Calculated properties

Calculations on neutral interstitial Be in BeSe [P6₃mc] (-3% biaxial (0001) strain, 36-atom supercell, Se-rich conditions) with DFT-PBE (remark: doubtful: it includes the strain energy of another functional's geometry) yield a formation energy of 6.00 eV.

Calculations on a neutral Ga vacancy in ordered Mg₀.₅Zn₀.₅Ga₂O₄ [F4̄3m] (28-atom simulation cell, with respect to the elemental phases) with vdW-DF-C09 (remark: doubtful: it includes the strain energy of another functional's geometry) yield a formation energy of 9.46 eV.

With DFT-PBEsol, we obtain for a neutral Hf vacancy (site 1 of 2) in Hf3ZrO8 [Pmm2] (24-atom cell, from the pure elements) (remark: doubtful: it includes the strain energy of another functional's geometry) a formation energy of 16.24 eV.

Calculations on neutral P on the Ta site in ordered Ta₀.₂₅Nb₀.₇₅P [C2] (32-atom simulation cell, with respect to the elemental phases) with PET-OMat-S+D3(BJ) (machine-learned potential) yield a formation energy of 3.48 eV.

With DFT-PBE, we obtain for a neutral Sr vacancy in SrCuP [P6₃/mmc] (24-atom simulation cell, with respect to the elemental phases) (remark: doubtful: it includes the strain energy of another functional's geometry) a formation energy of 3.02 eV.

Calculations on neutral interstitial Hf in ordered HfPtS₃.₅Se₀.₅ [P1] (24-atom simulation cell, with respect to the elemental phases) with DFT (LDA) (remark: doubtful: it includes the strain energy of another functional's geometry) yield a formation energy of -2.60 eV.

Calculations on a neutral Ga vacancy (site 2 of 2) in Sc₃Ga₂AlN₆ [Cm] (36-atom simulation cell, with respect to the elemental phases) with r²SCAN+rVV10 (remark: doubtful: it includes the strain energy of another functional's geometry) yield a formation energy of 6.82 eV.

With PET-OMat-S (machine-learned potential), we obtain for a neutral Li interstitial in TiPtSi [F-43m] (24-atom cell, from the pure elements) a formation energy of -0.27 eV.

With revTPSS, we obtain for a neutral Ge vacancy in Zr₃Ge₃N₈ [R3] (28-atom simulation cell, with respect to the elemental phases) (remark: doubtful: it includes the strain energy of another functional's geometry) a formation energy of 5.96 eV.

Calculations on neutral B on the P site in AlBNP [P3m1] (36-atom simulation cell, with respect to the elemental phases) with DFT (LDA) (remark: doubtful: it includes the strain energy of another functional's geometry) yield a formation energy of 2.56 eV.

With MACE-MPA-0 (machine-learned potential), we obtain for a neutral Ag vacancy in RuNi₂AgAl₄ [P4/mmm] (32-atom simulation cell, with respect to the elemental phases) a formation energy of 0.05 eV.

With DFT-PBEsol, we obtain for neutral Zn on the Ni site (next to 8 Fe and 4 Ni) in Fe₂Ni₃Zn [Pmmm] (36-atom simulation cell, with respect to the elemental phases) a formation energy of 0.15 eV.

With DFT-PBEsol, we obtain for a neutral Ge vacancy (site 1 of 2) in ordered Ge₀.₃₇₅Si₀.₆₂₅ [Amm2] (+4.5% biaxial (001) strain, 32-atom supercell, Ge-rich conditions) (remark: doubtful) a formation energy of 3.35 eV.

Calculations on a neutral Mg vacancy (site 2 of 3) in Mg₃Al₂O₆ [R3m] (44-atom simulation cell, with respect to the elemental phases) with DFT-PBEsol yield a formation energy of 8.48 eV.

Calculations on a neutral Re vacancy in cubic ReO₃ [Pm3̄m] (supercell of 32 atoms, under rhenium-rich conditions) with LAK (remark: doubtful: it includes the strain energy of another functional's geometry) yield a formation energy of 12.73 eV.

With SevenNet-0 (machine-learned potential), we obtain for a neutral O vacancy (next to 2 Hf and 1 Nb) in TiHf₂NbO₈ [Pmmm] (36-atom simulation cell, with respect to the elemental phases) a formation energy of 6.23 eV.

With r²SCAN+rVV10, we obtain for a neutral Si interstitial in SiO2 [I4/mcm] (24-atom cell, Si-rich) (remark: doubtful: it includes the strain energy of another functional's geometry) a formation energy of 4.23 eV.

Calculations on neutral S on the Co site in Co₃Sn₂S₂ [R3̄m] (28-atom simulation cell, with respect to the elemental phases) with revPBE (remark: doubtful: it includes the strain energy of another functional's geometry) yield a formation energy of 3.43 eV.

With LAK, we obtain for a neutral O interstitial in MnSe [P-3m1] (36-atom cell, Se-rich) (remark: doubtful: it includes the strain energy of another functional's geometry) a formation energy of 0.50 eV.

Calculations on neutral interstitial Nb in ordered Ta₁.₅Nb₀.₅O₅ [Pm] (28-atom simulation cell, with respect to the elemental phases) with DFT (r2SCAN) (remark: doubtful: it includes the strain energy of another functional's geometry) yield a formation energy of 2.68 eV.

With DFT-PBE, we obtain for neutral B on the P site in InB₂P₂As [I4̄m2] (30-atom simulation cell, with respect to the elemental phases) (remark: doubtful: it includes the strain energy of another functional's geometry) a formation energy of 0.37 eV.

With SevenNet-l3i5+D3(BJ) (machine-learned potential), we obtain for a neutral Ga vacancy in GaBP₂ [R3m] (28-atom simulation cell, with respect to the elemental phases) a formation energy of 0.06 eV.

Calculations on a neutral W-on-Hf antisite in HfWO4 [P4/mmm] (24-atom cell, from the pure elements) with PET-OMAD-S (machine-learned potential) yield a formation energy of 5.71 eV.

Calculations on a neutral Mo vacancy in MoNiP [P6̄2m] (27-atom simulation cell, with respect to the elemental phases) with r²SCAN+SOC (remark: doubtful: it includes the strain energy of another functional's geometry) yield a formation energy of 0.27 eV.